Simulation summary

NiCuGa4 (Fmmm), Zn substituting for Ni, 1 in 4 by DFT (r2SCAN) => avg. dopant–NN distance (10 neighbors) 2.604 angstrom, volume change per atom 2.306 %
Pd1 Sc1 Sn1 (P-62c, hexagonal), Ni replacing Pd (10-fold site), 1 of 12 replaced by DFT (r2SCAN) => avg. dopant–NN distance (10 neighbors) 2.836 angstrom, volume change per atom -0.748 %